With r2SCAN, we obtain for V₄SnC₂S (P-6m2) a magnetic moment per atom of 0.00 μB per atom.
With r2SCAN, we obtain for CaTi₂F₁₀ (C2) a crystal density of 2.65 g/cm^3.
With r2SCAN+rVV10, we obtain for Rb2TlRhBr6 (Fm-3m) an occupied Rh 4d band center relative to the valence band maximum of -1.75 eV, a Br 4p electron count per atom (filled states) of 5.4 and an occupied Br 4p band center relative to the valence band maximum of -2.06 eV.
With r2SCAN, we obtain for BaRh₃GeB (Cmcm) a Fermi-level DOS projected onto Ba 5d orbitals (per eV per Ba atom) of 0.14, a Fermi-level DOS projected onto Rh 4d orbitals (per eV per Rh atom) of 0.37, a Fermi-level DOS projected onto Ge 4s orbitals (per eV per Ge atom) of 0.029, a Fermi-level DOS projected onto Ge 4p orbitals (per eV per Ge atom) of 0.29 and a Fermi-level DOS projected onto B 2p orbitals (per eV per B atom) of 0.16.
Calculations on Mo2Mn4Zn3C3 (C2/c) with r2SCAN yield a Mo 4d electron count per atom (filled states) of 5.4, an EF-referenced center of mass of the occupied Mo 4d partial DOS of -3.27 eV, a Mn 3d electron count per atom (filled states) of 5.6, an EF-referenced center of mass of the occupied Mn 3d partial DOS of -2.73 eV, a Zn 3d electron count per atom (filled states) of 10 and an EF-referenced center of mass of the occupied Zn 3d partial DOS of -7.32 eV.
Calculations on Ba₂HfO₂S₂ (I4/mmm) with r2SCAN yield a r2SCAN-calculated gap in the absence of spin-orbit effects of 2.96 eV.
Calculations on La₂YBi₃ (Immm) with r2SCAN+rVV10 yield a volume-specific absorption cross-section σ_abs/V of a small sphere in H₂O (400–700 nm) of 11 μm²/μm³ and a volume-specific absorption cross-section σ_abs/V of a small sphere in H₂O (700–1350 nm) of 4.5 μm²/μm³.
Calculations on Ca₄Ce₃NpN₈ (R-3m) with r2SCAN yield a magnitude of the Np spin magnetic moment with spin-orbit coupling of 2.31 μB.
With r2SCAN, we obtain for Ca2YZn9 (R-3m) a lightness (L*) of 87, a redness (a*) of -2, a colour coordinate b* of 17 and a metric chroma C*ab of 17.
With r2SCAN, we obtain for BaSr₂In₂O₆ (I4/mmm) a first-order pressure coefficient of the electronic gap of 14.0 meV/GPa, a calculated dE_g/d ln V of -1.47 eV, a calculated volume deformation potential of the minimum direct band gap of -2.95 eV and an incompressibility K of 105 GPa.
Calculations on HfTiCu (P4/mmm) with r2SCAN yield a shortest Ti–Cu bond length of 2.70 angstrom and a shortest Hf–Cu bond length of 2.82 angstrom.
Calculations on W₂Co₃P (P6₃/mmc) with r2SCAN yield a W 5d electron count per atom (filled states) of 5.1, an EF-referenced center of mass of the occupied W 5d partial DOS of -3.13 eV, a Co 3d electron count per atom (filled states) of 7.9, an EF-referenced center of mass of the occupied Co 3d partial DOS of -2.38 eV, a P 3p electron count per atom (filled states) of 3.6 and an EF-referenced center of mass of the occupied P 3p partial DOS of -6.28 eV.
Calculations on SrSAt (C2/m) with r2SCAN+rVV10 yield a ⟨V_Bader⟩(Sr) of 20.1 Å3, a ⟨V_Bader⟩(S) of 30.9 Å3 and a ⟨V_Bader⟩(At) of 59.0 Å3.
With r2SCAN, we obtain for A15 Nb3Os (Pm-3n) a Nb–Nb nearest-neighbor distance of 2.57 angstrom and a shortest Nb–Os bond length of 2.88 angstrom.
Calculations on FePtCu₂ (Pmm2) with r2SCAN yield a maximum spin moment within an atomic sphere of 3.22 μB.
With r2SCAN, we obtain for Au₃InSn (P2₁/m) an atomic volume of 21.3 Å³ per atom.